DFT results

| compound | symmetry | case | theory | remark | formation enthalpy [eV/atom] |
|---|---|---|---|---|---|
| Ga2SSe | P-3m1 | - | DFT (LDA) | - | -0.66 |
| MgPtO2 (magnesium platinum oxide) | R-3m | - | DFT-PBE | - | -1.41 |
| Mo2SSe2Te | P3m1 | P3m1 configuration, 27% heteroatomic pairs | rev-vdW-DF2 | - | -0.62 |
| FeMnSSe | R3m | - | DFT-PBEsol | - | -0.25 |
| Fe-Co-Ni compound Fe6Co5Ni | Pmmm | - | DFT-r2SCAN | doubtful: it includes the strain energy of another functional's geometry | -0.19 |
| GeHfSb4Sn2 | Cm | - | DFT-PBE | - | 0.22 |
| ZrSn3Se8 (zirconium tin selenide) | P-3m1 | - | rVV10 | - | -0.55 |
| TaPbS2 (tantalum lead sulfide) | P63/mmc | - | PET-MAD-S 1.6 (machine-learned potential) | - | -1.04 |
| TaNbCo4 | F-43m | - | PET-OMat-S (machine-learned potential) | - | -0.19 |
| O6Si2Zr | C222 | - | PW91 | doubtful: it includes the strain energy of another functional's geometry | -3.02 |
| Cr3Ga3Al6Si (chromium gallium aluminum silicide) | P63/mmc | - | DFT-PBE | - | -0.15 |
| InGaAs2 | P3m1 | - | vdW-DF2 | - | -0.25 |